Calculated properties

C$_{12}$H$_{8}$N$_{2}$O$_{4}$S$_{3}$ (#2) by r²SCAN+rVV10 → nearest-neighbour bond length d(C–H) 1.08 Å, nearest-neighbour bond length d(O–N) 1.23 Å, nearest-neighbour C–C distance 1.38 Å, nearest-neighbour bond length d(C–S) 1.77 Å, nearest-neighbour S–S distance 2.07 Å
LiCm(CO$_{3}$)$_{2}$ (#15) by DFT-r2SCAN → nearest-neighbour bond length d(C–O) 1.27 Å, nearest-neighbour bond length d(Li–O) 1.86 Å, shortest Cm–O bond length 2.45 Å